- the asymmetric 28° grain boundary (-5 5 -6)/(-1 1 -4) in θ-CuAl2: r²SCAN excess volume divided by interface area, δV 0.06 Å, shortest Al-Al contact 2.60 Å, min. Al-Cu interatomic distance, d_min 2.36 Å, shortest Cu-Cu contact 2.37 Å
- asymmetric 52.2° grain boundary (5 -11 3)/(-5 -9 7) (Σ31) in fcc Rh: r²SCAN excess volume divided by interface area, δV 0.26 Å, shortest Rh-Rh contact 2.40 Å
- the intrinsic stacking fault on (1 1 1) with displacement vector 1/6[1 1 -2] in fcc Ir: r²SCAN excess volume divided by interface area, δV 0.01 Å, shortest Ir-Ir contact 2.71 Å
- a fault with a vector of about [0 -0.15 0.33], which began as the W-rich antiphase boundary on (0 0 1) with displacement vector 1/3[0 0 1] in C11b WSi2: r²SCAN (remark: it slid to another displacement vector as it relaxed) excess volume per area (against the perfect crystal with as many atoms) 0.34 Å, shortest Si-Si contact 2.59 Å, min. Si-W interatomic distance, d_min 2.57 Å, shortest W-W contact 2.97 Å
- a fault with a vector of about [0.44 -0.38 0.5], which began as the Al-rich antiphase boundary on (2 1 0) with displacement vector 1/2[1 -1 1] in CsCl-type RhAl: r²SCAN (remark: it slid to another displacement vector as it relaxed) excess volume per area (against the perfect crystal with as many atoms) 0.10 Å, shortest Al-Al contact 2.65 Å, min. Al-Rh interatomic distance, d_min 2.43 Å, shortest Rh-Rh contact 2.93 Å
- 90.0° [110] (-1 1 0)/(0 0 -1) ATGB in RuAl (CsCl structure): r²SCAN (remark: without spin, though a magnetic state lies lower) excess volume divided by interface area, δV 0.33 Å, shortest Al-Al contact 2.67 Å, min. Al-Ru interatomic distance, d_min 2.37 Å, shortest Ru-Ru contact 2.38 Å
- asymmetric 35° grain boundary (4 -7 7)/(-8 -3 3) in D022 Al3Ti: r²SCAN (remark: without spin, though a magnetic state lies lower) excess volume divided by interface area, δV 0.37 Å, shortest Al-Al contact 2.47 Å, min. Al-Ti interatomic distance, d_min 2.56 Å, shortest Ti-Ti contact 2.70 Å
- the asymmetric 48.2° grain boundary (5 -7 1)/(-1 -1 1) (Σ15) in L12 Ni3Si: r²SCAN excess volume divided by interface area, δV 0.19 Å, shortest Si-Si contact 2.47 Å, min. Si-Ni interatomic distance, d_min 2.18 Å, shortest Ni-Ni contact 2.30 Å
- planar defect with a translation vector near [0.62 -0.62 0.62] derived from the (1 2 1) anti-phase boundary of shift 1/2[1 -1 1] in OsAl with the CsCl structure: r²SCAN (remark: it slid to another displacement vector as it relaxed) excess volume divided by interface area, δV 0.08 Å, shortest Al-Al contact 2.59 Å, min. Al-Os interatomic distance, d_min 2.50 Å, shortest Os-Os contact 2.48 Å
- 31° (-1 1 -5)/(2 -1 4) asymmetric grain boundary in C54-TiSi2, a shortest, c longest: r²SCAN excess volume divided by interface area, δV 0.24 Å, shortest Si-Si contact 2.23 Å, min. Si-Ti interatomic distance, d_min 2.36 Å, shortest Ti-Ti contact 2.82 Å
- the a fault with a vector of about [0.67 -0.33 0.16], which began as the Al-rich antiphase boundary on (1 1 1) with displacement vector 1/2[1 -1 1] in CsCl-type IrAl: r²SCAN (remark: it slid to another displacement vector as it relaxed) excess volume per area (against the perfect crystal with as many atoms) 0.38 Å, shortest Al-Al contact 2.58 Å, min. Al-Ir interatomic distance, d_min 2.51 Å, shortest Ir-Ir contact 2.97 Å
- the asymmetric 22.6° grain boundary (13 -11 3)/(7 13 -9) (Σ13) in fcc Cu: r²SCAN excess volume divided by interface area, δV 0.20 Å, shortest Cu-Cu contact 2.30 Å
- asymmetric 48° grain boundary (0 -1 0)/(3 -2 0) in δ-Ni2Si: r²SCAN (remark: may depend on the cell's size) excess volume divided by interface area, δV 0.16 Å, shortest Si-Si contact 2.50 Å, min. Si-Ni interatomic distance, d_min 2.17 Å, shortest Ni-Ni contact 2.31 Å
- asymmetric 41.0° grain boundary (1 -11 7)/(3 -3 1) (Σ57) in fluorite NiSi2: r²SCAN excess volume divided by interface area, δV 0.45 Å, shortest Si-Si contact 2.30 Å, min. Si-Ni interatomic distance, d_min 2.21 Å, shortest Ni-Ni contact 2.48 Å
- asymmetric 39° GB with boundary planes (2 -1 2) and (3 -7 14) in MoSi2 with the C11b structure: r²SCAN (remark: a lower structure may exist) excess volume divided by interface area, δV 0.42 Å, shortest Si-Si contact 2.27 Å, min. Si-Mo interatomic distance, d_min 2.40 Å, shortest Mo-Mo contact 2.70 Å
- asymmetric 76° grain boundary (-1 -5 2)/(-1 1 0) in C49 ZrSi2: r²SCAN excess volume divided by interface area, δV 0.25 Å, shortest Si-Si contact 2.29 Å, min. Si-Zr interatomic distance, d_min 2.61 Å, shortest Zr-Zr contact 3.00 Å
- non-symmetric 81° grain boundary on (-5 -3 -2)_1/(1 -3 6)_2 in RhSi of the MnP type: r²SCAN excess volume divided by interface area, δV 0.18 Å, shortest Si-Si contact 2.41 Å, min. Si-Rh interatomic distance, d_min 2.27 Å, shortest Rh-Rh contact 2.72 Å
- the asymmetric 35.4° grain boundary (1 -4 1)/(-11 -4 5) (Σ27) in bcc W: r²SCAN excess volume divided by interface area, δV 0.29 Å, shortest W-W contact 2.55 Å
- asymmetric 33.6° grain boundary (-2 -13 5)/(-3 -3 2) (Σ33) in L12 Al3Sc: r²SCAN (remark: a lower structure may exist) excess volume divided by interface area, δV 0.52 Å, shortest Al-Al contact 2.44 Å, min. Al-Sc interatomic distance, d_min 2.66 Å, shortest Sc-Sc contact 3.16 Å